Computed values

C2 K4 N2 S1 in #55 / r²SCAN / crystal density 1.63 g cm⁻³ / energy relative to the most stable decomposition products 117 meV atom⁻¹ / cohesion energy 4.10 eV per atom
ReFe16Al34 in I4/m / r²SCAN / crystal density 5.09 g cm⁻³ / energy relative to the most stable decomposition products 13 meV atom⁻¹ / cohesion energy 4.26 eV per atom / DOS(EF) 0.19 per eV per atom
Hg1 K4 P2 in #166 / r²SCAN+rVV10 / crystal density 2.85 g cm⁻³ / energy relative to the most stable decomposition products -52 meV atom⁻¹ / cohesion energy 2.13 eV per atom
Mo1 Ni3 Ti4 in #123 / r²SCAN / crystal density 6.91 g cm⁻³ / energy relative to the most stable decomposition products 20 meV atom⁻¹ / cohesion energy 5.11 eV per atom / DOS(EF) 0.93 per eV per atom
Bi1 Ge1 Mo1 in #13 / r²SCAN+rVV10 / crystal density 9.61 g cm⁻³ / energy relative to the most stable decomposition products 80 meV atom⁻¹ / cohesion energy 4.24 eV per atom / DOS(EF) 0.41 per eV per atom
monoclinic V₂O₃ / r²SCAN+U / crystal density 4.91 g cm⁻³ / energy relative to the most stable decomposition products -47 meV atom⁻¹; vs experiment: V2O3 (corundum, R-3c): density = 4.87 g/cm³ (given as specific gravity)
Ag2 O6 Ti1 W1 in #2, no spin / r²SCAN / crystal density 6.59 g cm⁻³ / cohesion energy 5.49 eV per atom
B2 Cu3 Si3 in #2 / r²SCAN / crystal density 4.79 g cm⁻³ / energy relative to the most stable decomposition products 119 meV atom⁻¹ / DOS(EF) 0.21 per eV per atom
V2RuAg in I4/mmm, no spin / r²SCAN / crystal density 9.18 g cm⁻³ / cohesion energy 4.46 eV per atom / DOS(EF) 0.874 per eV per atom
Fe1 Ge2 Ni2 in #8 / r²SCAN / crystal density 7.93 g cm⁻³ / energy relative to the most stable decomposition products 60 meV atom⁻¹ / cohesion energy 4.50 eV per atom / DOS(EF) 0.47 per eV per atom
Al3 Co1 F4 O4 in #25 / r²SCAN+U+rVV10 / crystal density 3.97 g cm⁻³ / energy relative to the most stable decomposition products 118 meV atom⁻¹
F3 Pb2 in #129 / r²SCAN+rVV10 / crystal density 8.57 g cm⁻³ / energy relative to the most stable decomposition products 194 meV atom⁻¹ / cohesion energy 3.91 eV per atom / DOS(EF) 0.18 per eV per atom
FeGa2Ge in P42nm / r²SCAN / crystal density 7.17 g cm⁻³ / energy relative to the most stable decomposition products 106 meV atom⁻¹ / cohesion energy 3.53 eV per atom
Cu1 Mn3 Nd4 O4 P3 Te1 in #129 / r²SCAN / crystal density 6.25 g cm⁻³ / energy relative to the most stable decomposition products 29 meV atom⁻¹
La6BiO12 in R-3 / r²SCAN / crystal density 6.51 g cm⁻³ / energy relative to the most stable decomposition products 36 meV atom⁻¹ / cohesion energy 6.28 eV per atom / DOS(EF) 0.51 per eV per atom
C2 Er2 Lu1 in #164 / r²SCAN / crystal density 9.30 g cm⁻³ / energy relative to the most stable decomposition products 63 meV atom⁻¹ / DOS(EF) 0.51 per eV per atom
NbN in P-62m / GGA-PBEsol / crystal density 7.89 g cm⁻³ / energy relative to the most stable decomposition products 5 meV atom⁻¹ / DOS(EF) 0.15 per eV per atom; vs experiment: NbN (NaCl type, Fm-3m): density = 8.4 g/cm³
Ba3 Se5 Si1 in #140 / SCAN / crystal density 5.07 g cm⁻³; vs experiment: Ba3 Se5 Si1 (orthorhombic, Pnma): density = 5.035 g/cm³ (calculated from X-ray cell)
Cu2 Ni1 Zr1 in #5 / r²SCAN / crystal density 8.37 g cm⁻³ / energy relative to the most stable decomposition products 51 meV atom⁻¹ / cohesion energy 4.76 eV per atom / DOS(EF) 0.45 per eV per atom
B1 Co7 H9 Sm5 in #129 / revTPSS / crystal density 7.48 g cm⁻³ / DOS(EF) 0.48 per eV per atom
S5 W1 Zr1 in #7 / r²SCAN+rVV10 / crystal density 5.11 g cm⁻³ / energy relative to the most stable decomposition products 24 meV atom⁻¹ / cohesion energy 5.44 eV per atom
SrAuSnF7 in P2/m / r²SCAN / crystal density 5.76 g cm⁻³ / energy relative to the most stable decomposition products 56 meV atom⁻¹ / cohesion energy 4.23 eV per atom
N1 O3 Ti3 in #221 / r²SCAN / crystal density 4.91 g cm⁻³ / cohesion energy 6.73 eV per atom / DOS(EF) 0.33 per eV per atom
AgCuPtS2 in Cmc21 / r²SCAN+rVV10 / crystal density 8.42 g cm⁻³ / energy relative to the most stable decomposition products 89 meV atom⁻¹ / cohesion energy 4.15 eV per atom